1. TaTi3C4 (Cmmm), Sc on the Ti site (site 1 of 2), site fraction 1/12: vdW-DF2 (remark: doubtful: it includes the strain energy of another functional's geometry) substitutional energy 0.33 eV